reaction Cu(hfac)(cod)* → Cu(cod)* + hfac* on Al-terminated θ-CuAl2(001) precovered with 21.9 Cu per nm², 1.83 nm² cell, cod: 1,5-cyclooctadiene, hfac: hexafluoroacetylacetonate | rev-vdW-DF2 (remark: the saddle has no imaginary mode on a rigid slab; the surface itself rearranges; counts from the reactant's rearranged layer; the layer is metastable; an earlier saddle may be higher) | Cu–O distance in the transition state, breaking bond 2.88 Å | net Bader charge of the adsorbate at the transition state -0.53 e | ZPE difference between transition state and initial state 0.01 eV